Simulation summary

[r2SCAN] an As dangling bond (backed by two Ga) with Se in place of the As near the interface of Al2O3 on As-terminated GaAs(001), 0.7 Å into the GaAs from interface 1, the upper As-terminated (001) face of GaAs against Al2O3 (remark: one site in one model; not checked against measurements): passivation reaction energy (negative if exothermic) exchanging atoms with trigonal Se and grey As (Fermi level at mid-gap of GaAs) = -1.09 eV